With PET-OMAD-S (machine-learned potential), we obtain for ilmenite-type zinc metagermanate a stiffness matrix element C44 of 24.18 GPa, a maximum zone-centre phonon frequency ω_max of the modelled cell of 673.8 cm^-1, a ν_H of 0.365, a longitudinal sound velocity v_l (polycrystalline) of 6.355 km s⁻¹, a shear sound speed (polycrystalline) of 2.927 km s⁻¹ and a Debye temperature (elastic) of 457.0 K. With PET-MAD-S 1.6 (machine-learned potential), we obtain for lutetium tungsten oxide (Lu2WO6) (No. 121) a stiffness matrix element C44 of 37.96 GPa, a ν_H of 0.353, a longitudinal sound velocity v_l (polycrystalline) of 4.801 km s⁻¹, a shear sound speed (polycrystalline) of 2.286 km s⁻¹ and a Debye temperature (elastic) of 321.4 K. Calculations on ordered PdS0.5Se0.5 (No. 115) with PET-OMAD-S (machine-learned potential) yield a stiffness matrix element C44 of 8.02 GPa, a ν_H of 0.435, a longitudinal sound velocity v_l (polycrystalline) of 4.004 km s⁻¹, a shear sound speed (polycrystalline) of 1.355 km s⁻¹ and a Debye temperature (elastic) of 169.7 K. With PET-OMat-S (machine-learned potential), we obtain for HfZrAl intermetallic (No. 194) a stiffness matrix element C44 of 60.61 GPa, a ν_H of 0.245, a longitudinal sound velocity v_l (polycrystalline) of 4.752 km s⁻¹, a shear sound speed (polycrystalline) of 2.761 km s⁻¹ and a Debye temperature (elastic) of 334.4 K. With PET-OMat-S (machine-learned potential), we obtain for ordered In0.25Ga0.5Al0.25Sb (No. 82) a stiffness matrix element C44 of 32.20 GPa, a ν_H of 0.261, a calculated Vickers hardness (empirical relation) of 3.805 GPa, a longitudinal sound velocity v_l (polycrystalline) of 3.929 km s⁻¹, a shear sound speed (polycrystalline) of 2.234 km s⁻¹ and a Debye temperature (elastic) of 233.9 K. With PET-MAD-S 1.6 (machine-learned potential), we obtain for NbVN2 (P-6) a stiffness matrix element C44 of 201.5 GPa, a ν_H of 0.181, a longitudinal sound velocity v_l (polycrystalline) of 8.842 km s⁻¹, a shear sound speed (polycrystalline) of 5.520 km s⁻¹ and a Debye temperature (elastic) of 847.0 K. Calculations on silver indium tin telluride (AgInSnTe4) (No. 82) with PET-OMat-S (machine-learned potential) yield a stiffness matrix element C44 of 14.89 GPa, a ν_H of 0.255, a longitudinal sound velocity v_l (polycrystalline) of 2.568 km s⁻¹, a shear sound speed (polycrystalline) of 1.473 km s⁻¹ and a Debye temperature (elastic) of 147.4 K. Calculations on CdGaSbSe (No. 160) with PET-OMAD-S (machine-learned potential) yield a stiffness matrix element C44 of 17.56 GPa, a ν_H of 0.311, a longitudinal sound velocity v_l (polycrystalline) of 3.690 km s⁻¹, a shear sound speed (polycrystalline) of 1.934 km s⁻¹ and a Debye temperature (elastic) of 211.3 K. Calculations on ordered Sn0.5Ge1.5Pb3 (No. 119) with MACE-MPA-0 (machine-learned potential) yield a stiffness matrix element C44 of 8.48 GPa, a ν_H of 0.381, a longitudinal sound velocity v_l (polycrystalline) of 2.371 km s⁻¹, a shear sound speed (polycrystalline) of 1.038 km s⁻¹ and a Debye temperature (elastic) of 106.1 K. With PET-MAD-S 1.6+D3(BJ) (machine-learned potential), we obtain for LaFBrI (R3m) a stiffness matrix element C44 of 6.26 GPa and a ν_H of 0.282. Calculations on TaAsO5 (P4/n) with SevenNet-0 (machine-learned potential) yield a stiffness matrix element C44 of 47.98 GPa, a ν_H of 0.175, a longitudinal sound velocity v_l (polycrystalline) of 4.786 km s⁻¹, a shear sound speed (polycrystalline) of 3.002 km s⁻¹ and a Debye temperature (elastic) of 418.2 K. With GGA-PBEsol, we obtain for Ta2CuAl3 intermetallic (No. 166) a stiffness matrix element C44 of 127.5 GPa, a ν_H of 0.202, a longitudinal sound velocity v_l (polycrystalline) of 6.010 km s⁻¹, a shear sound speed (polycrystalline) of 3.674 km s⁻¹ and a Debye temperature (elastic) of 492.9 K. Calculations on ordered Cd0.75Hg0.25S0.75Te0.25 (No. 156) with GGA-PBEsol yield a stiffness matrix element C44 of 12.35 GPa, a ν_H of 0.374, a longitudinal sound velocity v_l (polycrystalline) of 3.544 km s⁻¹, a shear sound speed (polycrystalline) of 1.591 km s⁻¹ and a Debye temperature (elastic) of 178.1 K. Calculations on CeCuOSe (No. 129) with MACE-MPA-0 (machine-learned potential) yield a stiffness matrix element C44 of 21.52 GPa, a ν_H of 0.315, a longitudinal sound velocity v_l (polycrystalline) of 3.991 km s⁻¹, a shear sound speed (polycrystalline) of 2.073 km s⁻¹ and a Debye temperature (elastic) of 265.9 K. With PET-MAD-S 1.6 (machine-learned potential), we obtain for CsNa2Bi (R-3m) a stiffness matrix element C44 of 6.66 GPa, a ν_H of 0.177, a longitudinal sound velocity v_l (polycrystalline) of 2.416 km s⁻¹, a shear sound speed (polycrystalline) of 1.514 km s⁻¹ and a Debye temperature (elastic) of 145.8 K. Calculations on gallium aluminum tungsten oxide (GaAlWO6) (No. 163) with MACE-MPA-0 (machine-learned potential) yield a stiffness matrix element C44 of 77.45 GPa, a ν_H of 0.295, a longitudinal sound velocity v_l (polycrystalline) of 6.699 km s⁻¹, a shear sound speed (polycrystalline) of 3.614 km s⁻¹ and a Debye temperature (elastic) of 550.3 K. Calculations on CaZnSn intermetallic (No. 129) with PET-OMAD-S (machine-learned potential) yield a stiffness matrix element C44 of 22.48 GPa, a ν_H of 0.279, a longitudinal sound velocity v_l (polycrystalline) of 3.900 km s⁻¹, a shear sound speed (polycrystalline) of 2.160 km s⁻¹ and a Debye temperature (elastic) of 249.3 K. With PET-MAD-S 1.6 (machine-learned potential), we obtain for copper cadmium titanium sulfide (Cu2CdTiS4) (No. 121) a stiffness matrix element C44 of 24.04 GPa, a ν_H of 0.391, a longitudinal sound velocity v_l (polycrystalline) of 4.897 km s⁻¹, a shear sound speed (polycrystalline) of 2.070 km s⁻¹ and a Debye temperature (elastic) of 256.6 K. Calculations on Cs2RbSbF6 (R3) with PET-MAD-S 1.6 (machine-learned potential) yield a stiffness matrix element C44 of 6.94 GPa, a maximum zone-centre phonon frequency ω_max of the modelled cell of 452.0 cm^-1, a ΔH_mix relative to Rb3SbF6 (R3) and Cs3SbF6 (R3) of -7.390 meV/atom, a ν_H of 0.387, a longitudinal sound velocity v_l (polycrystalline) of 2.810 km s⁻¹ and a shear sound speed (polycrystalline) of 1.206 km s⁻¹. Calculations on ordered Cs0.5Na0.5AgSe (No. 164) with PET-MAD-S 1.6 (machine-learned potential) yield a stiffness matrix element C44 of 13.84 GPa, a ν_H of 0.291, a longitudinal sound velocity v_l (polycrystalline) of 3.079 km s⁻¹, a shear sound speed (polycrystalline) of 1.672 km s⁻¹ and a Debye temperature (elastic) of 184.9 K. Calculations on InAg2Sb (R-3m) with GGA-PBEsol yield a stiffness matrix element C44 of 7.00 GPa, a shear modulus (VRH average) of 7.02 GPa, a Young's modulus E in the Hill approximation of 20.38 GPa, a ν_H of 0.452, a longitudinal sound velocity v_l (polycrystalline) of 3.057 km s⁻¹ and a shear sound speed (polycrystalline) of 0.906 km s⁻¹. Calculations on V5MoSi2 (P-4m2) with GGA-PBEsol yield a stiffness matrix element C44 of 94.64 GPa, a ν_H of 0.301, a longitudinal sound velocity v_l (polycrystalline) of 7.341 km s⁻¹, a shear sound speed (polycrystalline) of 3.918 km s⁻¹ and a Debye temperature (elastic) of 556.2 K. Calculations on Cs3TeO4H (No. 215) with AM05 yield a stiffness matrix element C44 of 9.53 GPa, a ν_H of 0.276, a longitudinal sound velocity v_l (polycrystalline) of 2.649 km s⁻¹, a shear sound speed (polycrystalline) of 1.475 km s⁻¹ and a Debye temperature (elastic) of 161.8 K. Calculations on LiFeHf2O6 (R3) with Hartree-Fock yield a stiffness matrix element C44 of 71.31 GPa, a maximum atom-resolved spin moment of 4.616 μB, a ν_H of 0.273, a longitudinal sound velocity v_l (polycrystalline) of 6.080 km s⁻¹, a shear sound speed (polycrystalline) of 3.395 km s⁻¹ and a Debye temperature (elastic) of 495.4 K. With PET-OMat-S (machine-learned potential), we obtain for In2AlNSb2 (No. 156) a stiffness matrix element C44 of 16.48 GPa, a ν_H of 0.360, a longitudinal sound velocity v_l (polycrystalline) of 3.508 km s⁻¹, a shear sound speed (polycrystalline) of 1.639 km s⁻¹ and a Debye temperature (elastic) of 183.8 K. Calculations on Li2RuIn intermetallic (No. 216) with BEEF-vdW yield a stiffness matrix element C44 of 47.65 GPa and a ν_H of 0.345. With PET-OMat-S (machine-learned potential), we obtain for YTi2Fe3 (P4/mmm) a stiffness matrix element C44 of 41.03 GPa, a ν_H of 0.321, a longitudinal sound velocity v_l (polycrystalline) of 5.600 km s⁻¹, a shear sound speed (polycrystalline) of 2.877 km s⁻¹ and a Debye temperature (elastic) of 393.1 K. Calculations on BaAuGa3 intermetallic (No. 107) with PET-OMat-S (machine-learned potential) yield a stiffness matrix element C44 of 30.43 GPa, a ν_H of 0.282, a longitudinal sound velocity v_l (polycrystalline) of 3.314 km s⁻¹, a shear sound speed (polycrystalline) of 1.827 km s⁻¹ and a Debye temperature (elastic) of 211.5 K. Calculations on magnesium bismuth oxide (MgBi2O6) (No. 162) with SevenNet-0 (machine-learned potential) yield a stiffness matrix element C44 of 39.18 GPa, a ν_H of 0.299, a longitudinal sound velocity v_l (polycrystalline) of 4.380 km s⁻¹, a shear sound speed (polycrystalline) of 2.345 km s⁻¹ and a Debye temperature (elastic) of 327.6 K. With PET-OMat-S (machine-learned potential), we obtain for Al7P4As2Sb (No. 160) a stiffness matrix element C44 of 35.95 GPa, a ν_H of 0.263, a calculated Vickers hardness (empirical relation) of 6.016 GPa, a longitudinal sound velocity v_l (polycrystalline) of 6.375 km s⁻¹, a shear sound speed (polycrystalline) of 3.617 km s⁻¹ and a Debye temperature (elastic) of 422.5 K. Calculations on lithium scandium arsenide (Li3ScAs2) (No. 164) with HSE yield a stiffness matrix element C44 of 52.02 GPa, a ν_H of 0.178, a longitudinal sound velocity v_l (polycrystalline) of 5.882 km s⁻¹, a shear sound speed (polycrystalline) of 3.681 km s⁻¹ and a Debye temperature (elastic) of 480.5 K. Calculations on Sn3Si2 (R3m) with GFN1-xTB (tight binding) yield a stiffness matrix element C44 of 17.71 GPa, a maximum zone-centre phonon frequency ω_max of the modelled cell of 472.7 cm^-1, a ν_H of 0.353, a calculated Vickers hardness (empirical relation) of 3.121 GPa, a longitudinal sound velocity v_l (polycrystalline) of 4.373 km s⁻¹ and a shear sound speed (polycrystalline) of 2.082 km s⁻¹.